First-principles data

ωB97M-V//r2SCAN+rVV10 predicts that the reaction Sc* + 3 F* + 2 SiI4(g) → Sc vacancy + ScFI2(g) + 2 SiFI3(g) at a top Sc atom (originally bonded to 6 F) on ScF3(100) (6-fold coordinated site) (simulation cell with a 1.62 nm² cross-section parallel to the surface) (remark: r2SCAN+rVV10 missed its lab check on which materials etch; includes a rearrangement of the surface; the vacancy's form may be peculiar to r2SCAN+rVV10) has an overall reaction energy per atom removed of 3.88 eV.

ωB97M-V/SMD//B3LYP-D4 predicts that the second transition state in the aqueous cleavage of the Si-Cl bond of SiCl3-Cl by HF2⁻ (3 further explicit waters, etchant at 1 mol/L, associative path; at this point: Si-Cl breaks) has a Si-Cl Wiberg bond order (bond to the leaving group) of 0.27, an intrinsic atomic orbital charge on the central Si of 1.37 e and an intrinsic atomic orbital charge on the leaving Cl of -0.66 e.

DD-PBE0 on HSE06 geometries predicts that a vacancy on the titanium sublattice (VTi) in rutile TiO2 in P42/mnm (charge -1, spin 1/2, about C1 symmetry, nucleus: O with 1 O at 1.30 Å and 2 Ti at 2.14 to 2.37 Å, 1.3 Å from the atom with the most spin) (remark: this charge is never the stable one; the state is in doubt) has an isotropic ¹⁷O hyperfine coupling a of -28.7 MHz, an axial ¹⁷O hyperfine coupling b (A∥ = a + 2b) of -68.2 MHz, a quadrupole coupling eQVzz/h of ¹⁷O of -13.7 MHz and a net spin on the atom (in its Voronoi cell) of 0.391 electrons.

hybrid DFT (HSE06) predicts that N on O's site in amorphous In-Ga-Zn oxide (In:Ga:Zn = 2:2:1) (mean over sites) (remark: a learned potential made the glass; not checked against measurements, and a related check on crystals missed; a single hole may be bound too weakly) has a transition level below conduction band (+1/0) of 0.95 eV, a transition level below conduction band (0/-1) of 0.77 eV, a transition level above valence band (+1/0) of 1.56 eV and a transition level above valence band (0/-1) of 1.73 eV.

r2SCAN+rVV10 predicts that the removal of one surface atom as SiCl(g) on Si(110), with one H on each top Si atom, after replacing 4.8 H per nm² by Cl (1.25 nm² cell) (remark: not checked against measurements; an upper bound) has a removal energy (at the easiest site found, with any ligands taken from the surface) of 5.55 eV.

vdW-DF2 predicts that ZnEt2 adsorbed on bare TiN(100) (adsorbed as the whole molecule, 0.56 per square nanometre) (remark: the same calculation in r2SCAN+rVV10 missed its lab check) has an adsorption energy (negative if bound) of -0.59 eV.

RPBE on r2SCAN+rVV10 geometries predicts that Ru adatom on free-standing O-doped 1H-MoTe2 monolayer (one upper-face Te replaced by O) (remark: the same calculation in r2SCAN+rVV10 missed its lab check) has a binding energy (at its deepest site, against the free atom, positive if bound) of 3.36 eV, an energy relative to the free atom (at the transition state for passing through) of -1.86 eV, an energy relative to an adatom on the pristine sheet (at its deepest site) of -1.20 eV and an energy relative to an adatom on the pristine sheet (at the transition state for passing through) of 0.30 eV.

LAK on r2SCAN geometries gives heavily antimony-doped silicon (Fd-3m, 3.12% of sites substituted, 1.5×10²¹ cm⁻³) (periodically repeated neutral dopants, lattice constants fixed at the undoped r2SCAN values, no SOC) (remark: not checked against measurements) a band velocity relative to the undoped band's (corrected for the array's band folding, at the Fermi surface) of 1, a spectral weight kept by the unfolded band (at the Fermi surface) of 98 %, a share of the band on Sb (at the Fermi surface) of 8.5 % and a share of the band on the replaced atom before doping (at the Fermi surface) of 3.1 %.

CCSD(T)//ωB97X-D3(BJ) gives the gas-phase dissociative ionization e⁻ + SeBr3 → SeBr2⁺ + Br + 2 e⁻ (remark: not checked against measurements) a thermochemical threshold energy at 0 K of 9.57 eV.

PBEsol ΔSCF on HSE06 geometries predicts that a C atom (bonded to 1 N at 1.57 Å and 3 Si at 1.93 to 1.96 Å; bonded to the added N; 1.3 Å into the 4H-SiC from the interface at the Si face (0001) of 4H-SiC) at a C dangling bond (backed by three C, a C on a Si site of the top layer) with N in place of the C (charge 0; 0.9 Å into the 4H-SiC from the interface at the Si face (0001) of 4H-SiC) in a stack of SiO2/4H-SiC stack with (0001) and (000-1) interfaces (model 4) (remark: atoms' shifts narrowly missed their lab check; one small model of the interface) has a core-level C 1s binding-energy shift (relative to the same atom without the defect) of 0.62 eV, an initial-state part of the C 1s shift (relative to the same atom without the defect) of 0.70 eV and a final-state (screening) part of the C 1s shift (relative to the same atom without the defect) of -0.08 eV.

rev-vdW-DF2 predicts that Ti(N(CH3)2)2 adsorbed on Si/Ti-terminated C54-TiSi2(131) (axes a < b < c) has a shortest bond from adsorbate Ti to surface Si of 2.50 Å, a shortest bond from adsorbate Ti to surface Ti of 2.90 Å, a shortest bond from adsorbate N to surface Ti of 2.15 Å, a longest Ti-N bond length within the adsorbate of 2.08 Å, a longest C-N bond length within the adsorbate of 1.47 Å and a Ti-C bond length within the adsorbate of 2.50 Å.

PBEsol on r2SCAN geometries predicts that Na occupying an interstitial site at the IDB* polarity inversion boundary parallel to (10-10) in hexagonal GaN in P63mc (charge state +1) (remark: not checked against measurements) has a segregation energy (on the lowest site in the fault, negative if bound) of -1.123 eV.

rev-vdW-DF2 gives layer of P adatoms on the (111) surface of Ir (1.03 nm² of surface per periodic cell) (remark: the surface itself rearranges; at best metastable in rev-vdW-DF2) a mean formation energy per adsorbate (16.5 per nm², against PH3(g) and H2(g)) of -0.91 eV.

ωB97M-V/SMD//B3LYP-D4 predicts that the aqueous cleavage of the Si-N bond of Si(NH2)2(OH)-NHSiH3 (a cluster model of silicon nitride) by water (helped by H3PO4) (3 further explicit waters, etchant at 1 mol/L, associative path) (remark: this method missed its lab check; in ωB97M-V/SMD it lies below a neighboring minimum, so is no barrier from that side) has a Gibbs energy of the sixth transition state relative to the separated reactants (H transfer, 25 °C) of -15.3 kJ/mol and a Gibbs energy of the seventh transition state relative to the separated reactants (H transfer, 25 °C) of -18.2 kJ/mol.

r2SCAN + spin-orbit coupling predicts that Heusler Ru2NbAl (remark: not checked against measurements; it has a gap in HSE06, so may be no metal) has a ballistic conductance per area (across the (001) plane) of 0.0315 ×10¹⁵ S/m², a ballistic conductance per area (across the (110) plane) of 0.0335 ×10¹⁵ S/m², a ballistic conductance per area (across the (111) plane) of 0.0349 ×10¹⁵ S/m² and a ballistic conductance per area (mean over all planes) of 0.0335 ×10¹⁵ S/m².

DFT-PBEsol predicts that layered hexagonal AlN doped with 16.7 cat% Sc, held flat (zero pressure, one Al40Sc8N48 SQS) has a lattice constant a of 3.368 Å and a lattice constant c of 4.208 Å.

DFT (r2SCAN) predicts that cubic Li2AgIn in F-43m (remark: not checked against measurements) has a share of the projected density of states at the Fermi level (Li s orbitals) of 6 %, a share of the projected density of states at the Fermi level (Li p orbitals) of 6 %, a share of the projected density of states at the Fermi level (Ag s orbitals) of 4 %, a share of the projected density of states at the Fermi level (Ag p orbitals) of 4 %, a share of the projected density of states at the Fermi level (Ag d orbitals) of 5 % and a share of the projected density of states at the Fermi level (In s orbitals) of 4 %.

r2SCAN+rVV10 gives the etch step (*O)3Si(CH3) + HF(g) + HF(g) → (*O)3SiF + CH4(g) + HF(g) (HF replacing CH3, with a second HF as the proton's relay) on a-SiO2 with 4.1 Si-CH3 groups/nm² (Si center with bond distances of 1.61, 1.64 and 1.66 Å to O and 1.84 Å to C before reaction, 1.84 Å bond cleaved, 1.45 nm² simulation cell) (remark: may include the release of crowding strain; one patch of a glass that a learned potential made; one site of one small amorphous model) a theoretical gap of the thin slab with its surface states (after the step, with any gaseous product gone) of 5.99 eV.

HISS + transition-state theory with a kT/h prefactor gives a Si dangling bond (backed by three Si, a model of the Pb1 centre) near the interface of SiO2 on (001) silicon (0.6 Å into the Si from interface 2, total charge 0, reaction: Si-H + H2O → Si-OH + H2) (remark: one path at one site in one model; the products have a lower arrangement; not checked against measurements) a log10 of the zero-point-corrected reverse rate per second (at 125 °C) of -7.8 and a log10 of the zero-point-corrected reverse rate per second (at 400 °C) of 0.9.

LC-ωPBE-D3(BJ)/SMD//B3LYP-D4 gives the aq. reaction producing PH3 + GaBrCl2(H2O) from HBr + GaCl2(PH2)(H2O) (purely implicit solvation in pure water, undissociated molecules at 1 M) (remark: checked against only a few measurements) a Gibbs energy of reaction at 25 °C of -73.7 kJ/mol.

r2SCAN+rVV10//rev-vdW-DF2 gives an adlayer of Cp on Si-terminated NiSi2(111) (1.54 nm² cell) (remark: not checked against measurements; at best metastable in rev-vdW-DF2; a forced packing, past saturation) a mean formation energy per adsorbate (6.5 per nm², against CH4(g) and H2(g)) of 7.23 eV.

RPBE//rev-vdW-DF2 predicts that HCOO* on Cu(111) (0.9 nm² of surface per periodic cell) has a mean formation energy per adsorbate (7.8 per nm², against H2O(g), CH4(g) and H2(g)) of 2.58 eV, a mean formation energy per adsorbate (8.9 per nm², against H2O(g), CH4(g) and H2(g)) of 2.85 eV and a mean formation energy per adsorbate (10.0 per nm², against H2O(g), CH4(g) and H2(g)) of 3.10 eV.

DFT (LDA) gives polar orthorhombic (Pca21) HfO2 with Si on 3.12% of the cation sites and Sn on 3.12% of the cation sites (stress-free, one quasi-random Hf30SiSnO64 cell, single domain, axis 1 the long one and 3 along the polarization as counted from fluorite) (remark: not checked against measurements) a piezoelectric constant d33 of -2.5 pm/V, a piezoelectric constant d31 of -3.9 pm/V, a piezoelectric constant d32 of -1.8 pm/V, a piezoelectric constant d15 of -4.1 pm/V, a piezoelectric constant d24 of 8.1 pm/V and a piezoelectric constant d33,f of a clamped film (along c) of -4.24 pm/V.

r2SCAN+rVV10//rev-vdW-DF2 predicts that the elementary step cyclo[CH2CH2CH2CH2CH2CH2CH2CH2]* ⟶ cyclo[CH2CH2CH2CH2CH2CH2CH2CH]* + H* on the Al-terminated (001) facet of θ-phase CuAl2 (remark: the same calculation in rev-vdW-DF2 missed its lab check) has an activation barrier from the adsorbed reactant of 1.40 eV and an energy of the transition state relative to the gas-phase reactant of 0.87 eV.